{"formula": "gas-phase dissociative electron attachment e⁻ + Y(NH2)(NMe2)2 → Y(NH2)(NMe2)⁻ + NMe2", "xc": "B2GP-PLYP-D3(BJ)//ωB97X-D3(BJ)", "remark": "not checked against measurements", "thermochemical threshold energy at 0 K [eV]": 2.88}